DFT results

Ag2SiS3 (Cmc21) by DFT (PBEsol) (remark: doubtful) → mean lattice thermal conductivity at 300 K 0.513 W/(m K), mean lattice thermal conductivity at 300 K with a single isotope of each element 0.515 W/(m K)